Computed values

[HSE06] alpha-alumina (R-3c), Be at the Al position, defect charge 0, electron spin 1/2, point symmetry ~C1: summed spin population Σρ(Al) = -0.02 electrons, summed spin population Σρ(Be) = 0.00 electrons, summed spin population Σρ(O) = 1.02 electrons